Simulation summary

| compound | space group | system | method | defect's formation energy in mid-gap, under the growth that favours it [eV] | interstitial's formation energy in mid-gap, from its element [eV] |
|---|---|---|---|---|---|
| 1T-TiS2 | P-3m1 | interstitial Ag | the study of a defect (r2SCAN+rVV10, against HSE06's band edges) | 0.04 | 0.04 |